- Ca2Pt7 [R-3m]: r²SCAN reflectivity for light of wavelength 450 nm 59 %, reflectivity for light of wavelength 550 nm 62 %, reflectivity for light of wavelength 633 nm 66 %, reflectivity for light of wavelength 650 nm 66 %
- RbHfH2Cl8 [P-1]: r²SCAN+rVV10 total ms (with SOC) 1.00 μB per formula unit
- ScMn2Al [P4mm]: r²SCAN volume per atom 16.6 A^3/atom
- Sc4BSeS2 [I-4m2]: r²SCAN NN Sc–B separation 2.36 Å, NN Sc–S separation 2.58 Å, NN Sc–Se separation 2.62 Å